## TiCu4ZnAl2 (I4_1/amd, tetragonal)
DFT-r2SCAN results
real relative permittivity (n² − k²) at 633 nm: 2.6
dielectric loss factor ε″ at 633 nm wavelength: 23

## Mg4AuGe (P4/mmm)
DFT-r2SCAN results
real relative permittivity (n² − k²) at 633 nm: -2.4
dielectric loss factor ε″ at 633 nm wavelength: 7.7

## La2MgAg3Sn4 (P-4m2, tetragonal)
DFT-r2SCAN results
real relative permittivity (n² − k²) at 633 nm: 0.52
dielectric loss factor ε″ at 633 nm wavelength: 21

## Ni4Zn8In (I4/mmm, tetragonal)
DFT-r2SCAN results
real relative permittivity (n² − k²) at 633 nm: -1.9
dielectric loss factor ε″ at 633 nm wavelength: 16